First-principles data

Crystal & Symmetry & System & Theory & Work function [eV] \\
\hline
tetragonal Zr3TiRh4 & P4/mmm, tetragonal & (110) slab, 4.4 Å thick film & DFT-HSE06 & 3.79 \\
tetragonal Ti2As & I4/mmm, tetragonal & (001) slab, 7.0 Å thick film & DFT-PBEsol & 3.21 \\
orthorhombic HfAu5 & Cmmm, orthorhombic & (010) slab, 6.0 Å thick film & vdW-DF-C09 & 4.65 \\
monoclinic Ca2Zn3Al & Cm, monoclinic & (010) slab, 4.5 Å thick film & DFT-PBEsol & 3.32 \\
orthorhombic Sc2HfNiCu2Al3 & Amm2, orthorhombic & (010) slab, 12.0 Å thick film & mBEEF & 3.59 \\
hexagonal BaRh2In & P63/mmc, hexagonal & (10-10) slab, 8.0 Å thick film & DFT-PBEsol & 3.16 \\
orthorhombic La3Cu & Imm2, orthorhombic & (100) slab, 5.4 Å thick film & HISS & 3.03 \\
trigonal Ba6Pt2Au & P-31m, trigonal & (10-10) slab, 20.5 Å thick film & BEEF-vdW & 2.56 \\
tetragonal Rh3In & I4/mmm, tetragonal & (100) slab, 3.9 Å thick film & DFT-HSE06 & 4.61 \\
tetragonal Cr2CoB2 & P4/mbm, tetragonal & (101) slab, 9.1 Å thick film & r²SCAN+rVV10 & 4.20 \\
tetragonal Nb2PdSi2 & P4/mbm, tetragonal & (100) slab, 9.6 Å thick film & DFT-r2SCAN & 3.81 \\
tetragonal Fe5Co3PtNi & P4mm, tetragonal & (110) slab, 3.8 Å thick film & DFT-r2SCAN & 4.76 \\